Calculated properties

According to r2SCAN+rVV10, a substrate-free HfO$_{2}$ film 5 cation layers thick, cut parallel to the (101) plane of the tetragonal P42/nmc crystal (Miller indices referred to a 3.6 × 3.6 × 5.2 Å cell, 1 HCl adsorbed per 45 Å² surface cell on each side) (remark: not checked against measurements) has an average bond length of surface Cl bonded to 1 cation of 2.43 Å, a Bader charge averaged over surface Cl atoms with 1 cation–Cl bond of -0.67 e, an average surface M–O_3c bond length of 2.14 Å, an avg. Bader charge of surface O (CN = 3) of -1.33 e, an average surface M–O_4c bond length of 2.17 Å and an avg. Bader charge of surface O (CN = 4) of -1.32 e.
At the r2SCAN+rVV10 level, a slab model of the orthorhombic Pca21 Hf$_{0.5}$Zr$_{0.5}$O$_{2}$ (011) surface (free-standing, 8 cation layers) (polar axis: c, cation order: alternating Hf/Zr planes, substitution: 2 Cl for one O, substitutions per face: 1 per 37 Å² cell, face labels: by as-cut polarization) (remark: not checked against measurements; the film left that phase as it relaxed, and what it became depends on the search) shows a mean bond length of Cl bound to 1 cation (at the polarization's positive face) of 2.36 Å, a mean Bader charge of Cl bound to 1 cation (at the polarization's positive face) of -0.64 e, an average M–Cl_2c bond length on the positive polar face of 2.70 Å, an average net atomic charge (Bader) of chlorine with 2 cation neighbors at the polarization's positive face of -0.70 e, an average M–O_3c bond length on the positive polar face of 2.08 Å and an average net atomic charge (Bader) of oxygen with 3 cation neighbors at the polarization's positive face of -1.29 e.